Calculated properties

Task: estimate the rev-vdW-DF2 result for gaseous ZnC12H29N3O, the monomer of Zn2(C10H24N3O)2(Et)2 (C10H24N3O has SMILES CN(C)CC([O-])(CN(C)C)CN(C)C) (from the crystal with space group P-1, 1 formula unit per primitive cell).
Answer: permanent electric dipole moment (μ) 3.52 D and lowest normal-mode frequency (harmonic) 36 cm^-1

Q: What does rev-vdW-DF2//r2SCAN+rVV10 give for (1-ethyl-1,4-cyclohexadiene)(ethylbenzene)ruthenium adsorbed on a full inhibitor layer of acetic acid (bound by AcOH + NH2* → C2H3O2* + NH3; 4.3 per nm²) on NH2/NH-terminated amorphous Si3N4 (4.3 NH2/nm², 4.3 NH/nm²) (1.16 nm² cell) (remark: not checked against measurements; crowded by its periodic images; one patch of a glass that a learned potential made; the slab has a lower form)?
A: The molecular adsorption energy, E(surface + molecule) − E(surface) − E(molecule) is -0.83 eV.

Task: estimate the rev-vdW-DF2 result for the band of the rock of CH3 bonded to Si (mixed with the antisymmetric Si-C stretch of CH3 bonded to Si; the 3rd highest in wavenumber of 3 such; 3 modes per cell) at the reacting site after the step SiMe3Cl → SiMe3* + Cl* on clean p(2×2)-reconstructed Si(100) surface with asymmetric dimers (1.2 nm² cell) (remark: the product may have lower forms).
Answer: intensity-weighted mean harmonic frequency 680 cm^-1

Task: estimate the r2SCAN+rVV10 result for tetragonal HfO2:Ce (P42/nmc, Ce at 6.25% of cations) (clamped to the polar phase's (111) plane at +1% biaxial strain, in its own lowest orientation, one quasi-random Hf30Ce2O64 cell) (remark: the tetragonal cell is distorted, and is tetragonal only on average).
Answer: average Bader charge of Ce 2.43 e, average Bader charge of Hf 2.73 e and average Bader charge of O -1.36 e

Q: What does transition-state theory on ωB97M-V//r2SCAN+rVV10 give for the reaction W(CO)6 → W(CO)5* + CO at a full inhibitor layer of (dimethylamino)trimethylsilane (bound by SiMe3(NMe2) + H* → SiC3H9* + C2H7N; 2.7 per nm²), less one molecule per cell, on amorphous Al2O3 with 7.2×10¹⁴ OH/cm² (1.11 nm² cell, gas at 10 Pa) (remark: not checked against measurements; one patch of a glass that a learned potential made; the slab has a lower form; with estimated vibrations)?
A: The lg(r_net / s⁻¹) per site, competing pathways excluded, T = 150 °C is -10.9, the lg(r_net / s⁻¹) per site, competing pathways excluded, T = 250 °C is -9.1 and the lg(r_net / s⁻¹) per site, competing pathways excluded, T = 350 °C is -7.9.

Q: What does HSE06 on r2SCAN geometries give for an O atom (bonded to 2 Ga and 1 Zn; 2.76 Å from the defect) at interstitial H (charge -1; as H on metal; nearest metals Zn at 1.7 Å, Zn at 1.9 Å, Ga at 2.4 Å, Ga at 3.2 Å and Zn at 3.3 Å) in amorphous Ga-Zn-O with Ga:Zn = 1:1 (remark: such values missed their lab check; a learned potential made the glass; usually not the lowest form at this charge)?
A: The electric quadrupole coupling constant C_Q of the O-17 nucleus is 5.12 MHz.

Q: What does r2SCAN give for an O atom (bonded to 2 In, 1 Ga and 1 Zn; 3.02 Å from the defect) at an O vacancy (charge +2; the missing O was bonded to 1 In, 2 Ga and 1 Zn; nearest metals In at 2.3 Å, Zn at 2.3 Å, Ga at 2.4 Å, Ga at 2.7 Å and Ga at 2.9 Å) in InGaZnO4 (amorphous) (remark: not checked against measurements; a learned potential made the glass; includes a lasting rearrangement of the glass; without the cell's charged background, about 0.2 eV higher per unit of positive charge; with the core hole its sign may differ)?
A: The initial-state chemical shift of the O 1s binding energy from its mean in the defect-free film is -0.15 eV and the O 1s BE shift (initial state only, same atom, defective minus pristine) is 0.18 eV.

Task: estimate the r2SCAN+rVV10//rev-vdW-DF2 result for the reaction MoO(CH3)Cl3* + H* → MoOCl3* + CH4* on Mo(321) (remark: the same calculation in rev-vdW-DF2 missed its lab check; only an estimate, as no saddle converged; further bonds break past the saddle).
Answer: activation barrier with respect to the separately adsorbed reactants 0.93 eV

Q: What does HSE06 give for La3HfSb5 [P63/mcm] (r2SCAN structure) (remark: without dispersion, so weakly bound layers or chains may lie too far apart)?
A: The ballistic-limit conductance per cross-sectional area, current crossing the (0001) plane is 0.268 ×10¹⁵ S/m², the ballistic-limit conductance per cross-sectional area, current crossing the (10-10) plane is 0.105 ×10¹⁵ S/m², the ballistic-limit conductance per cross-sectional area, current crossing the (11-20) plane is 0.108 ×10¹⁵ S/m² and the ballistic-limit conductance per cross-sectional area, current crossing the (10-11) plane is 0.238 ×10¹⁵ S/m².

Q: What does LAK + Boltzmann transport with a constant relaxation time give for CaAl2Si2 [P-3m1] (r2SCAN structure) (remark: the same calculation in r2SCAN missed its lab check on Hall coefficients for a constant mean free path; its Fermi surface is small, so slight doping could change this greatly; a component's sign depends on the scattering that is assumed; may not be converged; so anisotropic that a polycrystal's value can lie far from the mean)?
A: The ordinary low-field Hall coefficient R_H for B ∥ a at 295 K (negative for electrons) is 167 ×10⁻¹⁰ m³/C, the low-field ordinary Hall coeff. (295 K, B ∥ c, n-type negative) is 161 ×10⁻¹⁰ m³/C and the orientationally averaged weak-field ordinary Hall coefficient at 295 K is 165 ×10⁻¹⁰ m³/C.

Q: What does HSE06 on r2SCAN geometries give for a Zn atom (bonded to 4 O; 2.46 Å from the defect) at interstitial H (charge +1; as a hydroxyl; nearest metals Zn at 2.5 Å, In at 2.6 Å, Ga at 2.6 Å, In at 3.3 Å and Ga at 3.4 Å) in In-Ga-Zn oxide (amorphous, 4:2:3 metal atomic ratio) (remark: such values missed their lab check; a learned potential made the glass; includes a lasting rearrangement of the glass; the sign means little, as η is near 1)?
A: The ⁶⁷Zn NQCC (C_Q) is -28.7 MHz.

Task: estimate the r2SCAN+rVV10 result for the band of the torsion of OH bonded to Si (2 modes per cell) at the reacting site after the step O-SiH2I* + H2O → O-SiH2(OH)* + HI (earlier: SiH2I2 binds at O-H and loses I as HI) on alpha-cristobalite SiO2 (101) surface carrying 4.9 × 10¹⁴ single silanols/cm² (1.6 nm² cell) (remark: such values missed their lab check in r2SCAN+rVV10; the product may have lower forms; less sure, as it couples to atoms that were held).
Answer: ω_harm (lowest mode of the band) 601 cm^-1, max. harmonic freq. in the band 632 cm^-1, band position in the harmonic approximation with the electric vector perpendicular to the surface 601 cm^-1 and harmonic wavenumber for an electric field parallel to the surface 619 cm^-1

Q: What does DD-PBE0 give for an O vacancy in amorphous In-Ga-Zn oxide (In:Ga:Zn = 2:1:1) (171-atom sample no. 5, Fermi level at the conduction band minimum, against ½O2) (remark: a learned potential made the glass; not checked against measurements)?
A: The formation energy of the energetically most favourable site, charge 0 is 1.81 eV.

Task: estimate the ωB97X-D3(BJ) result for gaseous SbI2 (name: antimony diiodide).
Answer: Sb partial atomic charge (Hirshfeld) 0.21 e, Hirshfeld partial charge on each iodine atom -0.11 e, spin population (Hirshfeld) of the antimony atom 0.80 and Hirshfeld atomic spin population of each I 0.10

Q: What does PBEsol on r2SCAN geometries give for a single interstitial Li atom in a-Y2Si2O7 (charge +1, Fermi level at mid-gap, mean over cells' lowest sites) (remark: not checked against measurements; a learned potential made the glass; the glass settled further in some cells)?
A: The dissolution energy relative to bulk Li is -2.10 eV and the dissolution energy with respect to a free Li atom is -3.78 eV.

Q: What does CCSD(T)//ωB97X-D3(BJ) give for the gas-phase dissociative electron attachment e⁻ + TaCl2(OMe) → TaCl2⁻ + OCH3 (remark: not checked against measurements; a ground state's spin is unsure)?
A: The thermodynamic threshold energy at 0 K is 3.52 eV.

Q: What does r2SCAN+rVV10//rev-vdW-DF2 give for the elementary step NH2NH* → NH2N* + H* at the N/Ti-terminated (100) surface of TiN (remark: not checked against measurements)?
A: The energy of reaction with all species adsorbed separately is 1.05 eV.

Q: What does RPBE-D3//r2SCAN+rVV10 give for XeF2 on substrate-free graphene (coverage 0.77 per nm², intact) (remark: not checked against measurements)?
A: The ΔE_ads (negative means binding) is -0.23 eV.

Q: What does HSE06 give for F/arsenene (adatom on a free-standing β-phase monolayer) (remark: such sites, shapes and spins missed their lab check)?
A: The total spin magnetisation (q = +1) is 0.0 μ_B, the separation between the F atom and its closest neighbour, As, for q = +1 is 1.74 angstrom, the height of the F atom above the outermost atomic plane (q = +1) is 1.13 angstrom, the Bader charge of F for the defect in charge state +1 is -0.69 e, the total spin magnetisation (q = 0) is 1 μ_B and the separation between the F atom and its closest neighbour, As, for q = 0 is 1.81 angstrom.

Task: estimate the vdW-DF2 result for N2/θ-TaN(0001), bare Ta termination (coverage 1.12 per nm², intact) (remark: the same calculation in r2SCAN+rVV10 missed its lab check; the surface is metastable, as it has a lower form).
Answer: ΔE_ads (negative means binding) -1.89 eV

Task: estimate the HSE06 result for N on O's site next to interstitial H in monoclinic ZrO2 [P21/c] (charge -1, spin 1/2, on the O site with 3 Zr at a mean 2.09 Å, about C1 symmetry, nucleus: Zr with 6 O at 2.13 to 2.28 Å, 1 N at 2.17 Å and 1 H at 2.41 Å, with the most spin) (remark: this charge is never the stable one).
Answer: Voronoi spin population of the atom 0.300 electrons, l = 0 projected spin population in the atom's PAW sphere 0.024 electrons, d-orbital spin population in the atom's PAW sphere 0.222 electrons and f-orbital spin population in the atom's PAW sphere 0.001 electrons

Q: What does r2SCAN give for an O atom (neighbours Zn at 1.89 Å (which has 4 O), In at 2.05 Å (5 O), In at 2.13 Å (5 O); 2.7 Å from the defect) at an O vacancy (charge +1; the missing O was bonded to 3 In and 1 Zn; nearest metals Zn at 1.8 Å, In at 2.2 Å, In at 2.3 Å, In at 2.5 Å and In at 3.6 Å) in In-Ga-Zn oxide (amorphous, 5:1:3 metal atomic ratio) (remark: not checked against measurements; a learned potential made the glass; it may ionize in a larger cell; this form is never the stable one in HSE06)?
A: The Fermi contact coupling A_iso of ¹⁷O is -33.7 MHz, the ¹⁷O hyperfine principal value (smallest in magnitude) is -28.5 MHz, the intermediate-magnitude principal value of the ¹⁷O hyperfine tensor is -28.8 MHz and the ¹⁷O hyperfine coupling A_zz (largest-magnitude principal value) is -43.7 MHz.

Task: estimate the collision-limit rate theory on ωB97M-V//ωB97X-D3(BJ) result for the gas-phase ligand exchange ZnCl2 + SiH3N(CH3)2 → Zn(N(CH3)2)Cl + SiH3Cl (remark: not checked against measurements; no saddle was found, and the real rate may be far lower).
Answer: upper limit to log₁₀ k at 100 °C (high-pressure limit, k in cm³ molecule⁻¹ s⁻¹) -19.6, upper limit to log₁₀ k at 200 °C (high-pressure limit, k in cm³ molecule⁻¹ s⁻¹) -17.3, upper limit to log₁₀ k at 300 °C (high-pressure limit, k in cm³ molecule⁻¹ s⁻¹) -15.9 and upper limit to log₁₀ k at 400 °C (high-pressure limit, k in cm³ molecule⁻¹ s⁻¹) -14.9

Task: estimate the HSE06 result for the N_O–Al_Hf center in m-HfO2 (charge +3, spin 1/2, on the O site with 3 Hf at a mean 2.08 Å, about C1 symmetry, nucleus: O with 1 N at 1.30 Å and 2 Hf at 2.16 to 2.38 Å, 1.3 Å from the atom with the most spin).
Answer: isotropic ¹⁷O hyperfine constant A_iso -25.0 MHz, electron–nuclear dipolar coupling constant T for ¹⁷O (A∥ = A_iso + 2T) -42.4 MHz, eQV_zz/h at the ¹⁷O nucleus -11.6 MHz, EFG asymmetry parameter η 0.48, Voronoi spin population of the atom 0.235 electrons and l = 0 projected spin population in the atom's PAW sphere 0.004 electrons

Task: estimate the PBEsol on rescaled r2SCAN geometries result for a freestanding 1.14 nm thick membrane with (110) surface orientation, made of Cu [Fm-3m] (9 atomic layers) (remark: not checked against measurements).
Answer: per-atom excess energy E_exc vs. bulk (0 K) 0.234 eV per atom and effective surface energy γ_eff at 0 K (excess energy per nominal area) 1.88 J m-2

Q: What does ωB97M-V/SMD//B3LYP-D4 give for wet-chemical oxidation by aqueous HO2⁻ of the Ge-H bond in GeF3-H (3 further explicit waters, etchant at 1 mol/L, multistep oxidation) (remark: this method missed its lab check)?
A: The Gibbs free energy change at 25 °C from the separated reactants to transition state 4 (in which 2 H transfers occur) is -12.8 kJ mol⁻¹, the ΔG_IM4 relative to the sum of the isolated reactants (adduct, T = 25 °C) is -15.7 kJ mol⁻¹ and the product-complex free energy at 25 °C, referenced to the free reactants is -459.3 kJ mol⁻¹.

Task: estimate the transition-state theory on RPBE//r2SCAN+rVV10 result for the reaction GaCl3(g) → GaCl2* + Cl* (dissociative adsorption; GaCl2 goes to the P atom and Cl to the In atom) at the two atoms of one dimer (bare In and bare P) on mixed-dimer (2×4) reconstruction of clean InP(001) (2.77 nm² cell) (remark: r2SCAN+rVV10 missed its lab check on barriers; the saddle may be that of another motion).
Answer: log10(k/s⁻¹) from the adsorbed state at 400 °C 10.7, log10(k/s⁻¹) from the adsorbed state at 550 °C 11.1 and log10(k/s⁻¹) from the adsorbed state at 700 °C 11.4

Task: estimate the PBEsol result for pseudomorphic Ni on Al(110) (remark: the same calculation in r2SCAN+rVV10 missed its lab check on wetting; includes a change of the substrate itself; a form with a torn or sheared substrate is lower).
Answer: formation energy per atom of monolayer 1 relative to the unstrained bulk metal (negative = wetting) -0.48 eV, energy change per atom on transferring metal from its unstrained bulk to monolayer 2 0.81 eV, first-monolayer wetting energy per unit area relative to the bulk metal (negative = wetting) -0.67 J m-2, binding energy per atom of the first monolayer relative to free atoms (positive = bound) 5.94 eV and energy cost per atom of placing the first monolayer in the second layer, with the substrate's top layer above it -0.11 eV

Task: estimate the DD-r2SCAN + one-dimensional multiphonon theory with HSE06 coupling result for the point defect V_O in ZnO (net spin 0 μB at charge +2 and 1 μB at charge +1) (remark: one charge is never the lowest (negative U); from an extrapolated curve; near or past the s-wave limit, so it only shows fast capture; such values missed their lab check badly, and real capture can be far faster).
Answer: direct nonradiative multiphonon electron capture cross section at T = 300 K, initial charge state +2 1.1e-11 cm²

Q: What does rev-vdW-DF2 give for the bond scission of adsorbed CHOH that gives CH* and OH* on Si-terminated C54-type TiSi2(111) (remark: not checked against measurements)?
A: The energy of reaction with all species adsorbed separately is -1.58 eV.

Q: What does r2SCAN+rVV10//rev-vdW-DF2 give for the reaction Ir(hfac)* + O* → Ir(CF3C(O)CC(CF3)O)* + OH* on Ir(111) (hfac: hexafluoroacetylacetonate) (remark: the same calculation in rev-vdW-DF2 missed its lab check; the barrier may be too low, as DFT didn't follow the whole path)?
A: The activation barrier with respect to the separately adsorbed reactants is 1.79 eV.

Q: What does RPBE give for HBr adsorbed on bare Co(0001) (coverage 1.19 per nm², intact) (remark: the same calculation in r2SCAN+rVV10 missed its lab check; at best metastable, as a reacted form is lower in r2SCAN+rVV10)?
A: The ΔE_ads (negative means binding) is -0.03 eV.